We ran DFT (PBEsol) on WPd3Cu2 (space group No. 123) and found that its mean density of states in a window of roughly ±0.2 eV centred on EF is 0.571 states/eV per atom, its VRH shear modulus G is 81.68 GPa, its isotropic Young's modulus in the Voigt–Reuss–Hill (VRH) scheme is 217.0 GPa, its elastic stiffness constant C11 is 337.9 GPa, its elastic stiffness constant C12 is 123.6 GPa and its elastic stiffness constant C13 is 185.1 GPa. We ran optPBE-vdW on the point defect Ti_Hf (13-fold site) in Hf4RhAu (space group No. 123) (1 out of 16) and found that its substitution energy is 0.2 eV.